DFT results

We ran DFT (r2SCAN) on O at an interstitial site in amorphous InGaZnO4 formed by cooling at 270 K/ps (at a site where it rests at charge 0 as a peroxide ion, with O bonded to In at 2.17 Å, In at 2.23 Å, In at 2.24 Å, and O bonded to Ga at 1.90 Å, In at 2.25 Å) (remark: a learned potential made the glass; not checked against measurements, and a related check on crystals missed; one site in one model) and found that its transition level ε(0/−2) measured from the VBM is 0.38 eV.
We ran r2SCAN+rVV10 on an interstitial of Ga within the atomic layer of free-standing single-layer GaTe (remark: such values missed their lab check) and found that its transition level ε(+1/−1) measured from the VBM is 1.21 eV, its transition level ε(+1/−1) measured down from the CBM is 0.64 eV and its ε(+1/-1) vs. vacuum is -4.33 eV.
We ran hybrid DFT (HSE06) on W(Hf) in monoclinic hafnia [P21/c, no. 14] (most stable geometry for each charge state) (remark: not checked against measurements) and found that its transition level ε(+1/0) measured from the VBM is 3.47 eV, its d(ET − EV)/dp, +1/0 level is 11 meV/GPa and its pressure coefficient of the (+1/0) transition level relative to the conduction band, as depth below the CBM is -10 meV/GPa.
When Re(Si) in β-silicon nitride (spin-polarized, total moment 1 μB at charge state 0 and 0 μB at charge state -1) is calculated with DD-r2SCAN, the transition level ε(0/−1) measured from the VBM is 4.06 eV and the transition level ε(0/−1) measured down from the CBM is 2.89 eV.
We ran DD-r2SCAN on Co on B's site in cubic BAs [F-43m] (net spin 2 μB at charge 0 and 3 μB at charge -1) and found that its transition level ε(0/−1) measured from the VBM is 0.41 eV and its transition level ε(0/−1) measured down from the CBM is 1.47 eV.
As measured, Ga2O3 (β, C2/m) has a defect level below the conduction band of 860 meV (for Fe, deep acceptor, temperature-dependent Hall effect) and a defect level below the conduction band of 0.8 eV (for Fe, deep acceptor, mainly on octahedral Ga(II) site). We ran hybrid DFT (HSE06) on Fe(Ga) in beta-gallium(III) oxide (gallium site having 6 oxygen neighbours, mean distance 2.00 Å, excess of spin-up over spin-down worth 5 μB at charge 0 and 4 μB at charge -1) (remark: this level is far from its measurements) and found that its transition level ε(0/−1) measured from the VBM is 3.76 eV and its transition level ε(0/−1) measured down from the CBM is 0.45 eV.
We ran hybrid DFT (HSE06) on Fe(C) in 4H-silicon carbide [P63mc, no. 186] (lattice site of multiplicity 2 and Wyckoff letter a, bonded to 4 Si, bond lengths averaging 1.89 Å) (remark: less sure for a partly filled d or f shell; a charge may not be stable; the host's gap may be too narrow; this method missed its lab check) and found that its transition level ε(0/−2) measured from the VBM is 2.96 eV and its transition level ε(0/−2) measured down from the CBM is 0.18 eV.
We ran hybrid DFT (HSE06) on Sn on Zr's site in ZrO2 [P42/nmc] (remark: the host's gap may be too narrow) and found that its transition level ε(0/−2) measured from the VBM is 4.43 eV and its transition level ε(0/−2) measured down from the CBM is 1.31 eV.
We ran r2SCAN+rVV10 on O-site Cl in free-standing SnO single layer (remark: the same atoms are lower as another defect; an unsure charge correction; such values missed their lab check) and found that its transition level ε(−1/−2) measured from the VBM is 3.43 eV, its transition level ε(−1/−2) measured down from the CBM is -0.02 eV and its ε(-1/-2) vs. vacuum is -2.42 eV.
We ran rev-vdW-DF2 on NO-for-Se substitution in a suspended 2H-MoSe2 monolayer (remark: the same atoms are lower as another defect; such values missed their lab check) and found that its transition level ε(+1/0) measured from the VBM is -0.03 eV, its transition level ε(+1/0) measured down from the CBM is 1.52 eV, its ε(+1/0) vs. vacuum is -5.56 eV, its transition level ε(0/−1) measured from the VBM is 0.76 eV, its transition level ε(0/−1) measured down from the CBM is 0.73 eV and its ε(0/-1) vs. vacuum is -4.77 eV.
When C on S's site in free-standing monolayer 1T-ZrS2 is calculated with rev-vdW-DF2 (remark: the same atoms are lower as another defect; one charge is never the lowest in HSE06 (negative U); such values missed their lab check), the transition level ε(+1/0) measured from the VBM is 0.29 eV, the transition level ε(+1/0) measured down from the CBM is 0.84 eV, the ε(+1/0) vs. vacuum is -6.30 eV, the transition level ε(0/−1) measured from the VBM is 0.96 eV, the transition level ε(0/−1) measured down from the CBM is 0.17 eV and the ε(0/-1) vs. vacuum is -5.63 eV.
When v(Zr) in monoclinic HfZrO4 (HZO) [Pc, no. 7] (total magnetic moment 1 μB for q = -3 and 0 μB for q = -4, metastable configuration at q = -4) is calculated with HISS (remark: one charge is never the lowest (negative U); this method missed its lab check), the transition level ε(−3/−4) measured from the VBM is 2.45 eV and the transition level ε(−3/−4) measured down from the CBM is 4.05 eV.
When Ca(Mo) in 2H-molybdenum disulphide is calculated with G₀W₀@r2SCAN + r2SCAN+rVV10 relaxation energies (remark: a doubtful quasiparticle; not converged with the cell's size; not checked against measurements), the transition level ε(−1/−2) measured from the VBM is 0.77 eV.
As measured, Si (Fd-3m) has a defect level above the valence band of 0.7 eV (for Ni, double acceptor, second ionization level). We ran DFT (r2SCAN) on Ni(Si) in Si (silicon) (most stable geometry for each charge state) (remark: the spin is unsure; one charge would lose its carrier to a band) and found that its transition level ε(−1/−2) measured from the VBM is 0.88 eV, its d(ET − EV)/dp, -1/-2 level is 6 meV/GPa and its pressure coefficient of the (-1/-2) transition level relative to the conduction band, as depth below the CBM is -24 meV/GPa.
When N(O) in A-lanthana (Wyckoff 1a site, coordinated by 6 La and 6 O, mean neighbour distance 2.94 Å) is calculated with r2SCAN with HSE06 band edges (remark: r2SCAN misplaces the host's 4f levels; the host's gap may be too narrow; this method missed its lab check), the transition level ε(+3/+2) measured from the VBM is 1.51 eV, the transition level ε(+3/+2) measured down from the CBM is 3.77 eV, the transition level ε(0/−1) measured from the VBM is 2.29 eV and the transition level ε(0/−1) measured down from the CBM is 2.99 eV.
We ran r2SCAN+rVV10 on Cr on W's site beside a vacancy of Se in free-standing monolayer 2H-WSe2 (remark: such values missed their lab check) and found that its transition level ε(+1/0) measured from the VBM is -0.16 eV, its transition level ε(+1/0) measured down from the CBM is 1.86 eV, its ε(+1/0) vs. vacuum is -5.50 eV, its transition level ε(0/−1) measured from the VBM is 0.79 eV, its transition level ε(0/−1) measured down from the CBM is 0.91 eV and its ε(0/-1) vs. vacuum is -4.55 eV.
As measured, Ge (Fd-3m) has a defect level above the valence band of 0.04 eV (for Pt, acceptor, first of three levels) and a defect level below the conduction band of 0.2 eV (for Pt, acceptor, upper level, substitutional, Hall effect). We ran r2SCAN with HSE06 band edges on Pt(Ge) in Ge (germanium) (remark: an unsure finite-size correction; spin-orbit coupling matters here, and is left out; less sure for a partly filled d or f shell; this method missed its lab check) and found that its transition level ε(0/−1) measured from the VBM is 0.48 eV and its transition level ε(0/−1) measured down from the CBM is 0.28 eV.
Experiment gives GaAs (F-43m) a defect level above the valence band of 110 meV (for Mn, acceptor, approximate). Experiment gives GaAs (zinc blende, F-43m) a defect level above the valence band of 112.4 meV, or 0.1124 eV (for Mn, acceptor, Ga site, neutral acceptor hole binding energy, infrared spectroscopy and EPR). We ran hybrid DFT (HSE06) on Mn on Ga's site in zinc-blende GaAs [F-43m] (remark: spin-orbit coupling matters here, and is left out; may be too deep; less sure for a partly filled d or f shell; this method missed its lab check) and found that its transition level ε(0/−1) measured from the VBM is 0.22 eV and its transition level ε(0/−1) measured down from the CBM is 1.14 eV.
We ran HISS on Hg(Si) in α-quartz silicon dioxide (total magnetic moment 1 μB for q = -1 and 0 μB for q = -2, metastable configuration at q = -2) (remark: this method missed its lab check) and found that its transition level ε(−1/−2) measured from the VBM is 4.46 eV and its transition level ε(−1/−2) measured down from the CBM is 4.52 eV.
When N(Ge) in zinc blende GeSi [F-43m, no. 216] is calculated with hybrid DFT (HSE06) (remark: this method missed its lab check), the transition level ε(0/−1) measured from the VBM is 0.80 eV and the transition level ε(0/−1) measured down from the CBM is 0.29 eV.
When substitutional Ge on the Se site in a freestanding puckered GeSe monolayer is calculated with hybrid DFT (HSE06) (remark: the defect holds the carrier little better than the perfect sheet does; an unsure charge correction; such values missed their lab check), the transition level ε(−1/−2) measured from the VBM is 1.92 eV, the transition level ε(−1/−2) measured down from the CBM is -0.02 eV and the ε(-1/-2) vs. vacuum is -3.19 eV.
We ran PBEsol on r2SCAN geometries on an extra Ir atom in organosilicate glass (SiCOH) with two methyl groups to three Si (mean over cells' lowest sites) (remark: not checked against measurements; the glass is a bond-switching model; inside a band) and found that its transition level ε(+2/+1) measured from the VBM is -0.68 eV.
We ran DD-RSH-CAM on Na(i) in rhombohedral Pb2ZrTiO6 (PZT 50/50) [R3m, no. 160] (remark: a lower state may be missing; this method missed its lab check) and found that its transition level ε(+1/0) measured from the VBM is 3.11 eV and its transition level ε(+1/0) measured down from the CBM is 1.28 eV.
We ran G₀W₀@r2SCAN + r2SCAN relaxation energies on Cr on Mg's site in MgAl2O4 spinel [Fd-3m] (remark: less sure for a partly filled d or f shell; a charge may not be stable; an unsure finite-size correction; the carriers may be the host's own; the host's gap may be too narrow; not converged with the cell's size; not checked against measurements) and found that its transition level ε(+4/+3) measured from the VBM is 0.62 eV.
When a vacancy of Pt beside a vacancy of Se in free-standing monolayer 1T-PtSe2 is calculated with r2SCAN+rVV10 (remark: an unsure charge correction; such values missed their lab check), the transition level ε(+2/+1) measured from the VBM is -0.63 eV, the transition level ε(+2/+1) measured down from the CBM is 2.20 eV, the ε(+2/+1) vs. vacuum is -6.58 eV, the transition level ε(−1/−2) measured from the VBM is 2.11 eV, the transition level ε(−1/−2) measured down from the CBM is -0.54 eV and the ε(-1/-2) vs. vacuum is -3.84 eV.
When interstitial Ir in alpha-Al2O3 [R-3c] (net spin 0 μB at charge +3 and 1 μB at charge +2, in a metastable form at charge +3) is calculated with DFT (r2SCAN) (remark: the same atoms are lower as another defect; this method missed its lab check), the transition level ε(+3/+2) measured from the VBM is 3.32 eV and the transition level ε(+3/+2) measured down from the CBM is 3.83 eV.
We ran hybrid DFT (HSE06) on P(Mg) in sellaite (magnesium fluoride) (remark: the host's gap may be too narrow) and found that its transition level ε(−1/−2) measured from the VBM is 7.76 eV, its transition level ε(−1/−2) measured down from the CBM is 1.71 eV, its transition level ε(−2/−3) measured from the VBM is 8.55 eV and its transition level ε(−2/−3) measured down from the CBM is 0.92 eV.
When interstitial Cl in zinc-blende BP [F-43m] is calculated with G₀W₀@r2SCAN + r2SCAN relaxation energies (remark: a lower state may be missing; not converged with the cell's size; not checked against measurements), the transition level ε(+1/0) measured from the VBM is 1.52 eV.
When V replacing Mo in isolated single-layer 2H-MoTe2 is calculated with dielectric-dependent range-separated hybrid r2SCAN (remark: such values missed their lab check), the transition level ε(+1/0) measured from the VBM is 0.15 eV, the transition level ε(+1/0) measured down from the CBM is 1.76 eV, the ε(+1/0) vs. vacuum is -5.25 eV, the transition level ε(0/−1) measured from the VBM is 0.79 eV, the transition level ε(0/−1) measured down from the CBM is 1.11 eV and the ε(0/-1) vs. vacuum is -4.61 eV.
We ran hybrid DFT (HSE06) on free-standing 1T-SnSe2 monolayer with an N interstitial inside the layer (remark: the same atoms are lower as another defect; such values missed their lab check) and found that its transition level ε(+1/0) measured from the VBM is 0.51 eV, its transition level ε(+1/0) measured down from the CBM is 1.01 eV, its ε(+1/0) vs. vacuum is -6.06 eV, its transition level ε(0/−1) measured from the VBM is 1.04 eV, its transition level ε(0/−1) measured down from the CBM is 0.48 eV and its ε(0/-1) vs. vacuum is -5.54 eV.
When I adatom on free-standing monolayer h-BN is calculated with hybrid DFT (HSE06) (remark: such values missed their lab check), the transition level ε(+1/0) measured from the VBM is -0.35 eV, the ε(+1/0) vs. vacuum is -6.92 eV, the transition level ε(0/−1) measured from the VBM is 2.78 eV and the ε(0/-1) vs. vacuum is -3.79 eV.
We ran hybrid DFT (HSE06) on Si on Y's site next to a vacancy of O in cubic Y2O3 [Ia-3] (in its lowest form at each charge) (remark: its two charges lie on unlike sites or axes; not checked against measurements) and found that its transition level ε(+2/+1) measured from the VBM is 4.00 eV, its d(ET − EV)/dp, +2/+1 level is 21 meV/GPa and its pressure coefficient of the (+2/+1) transition level relative to the conduction band, as depth below the CBM is 8 meV/GPa.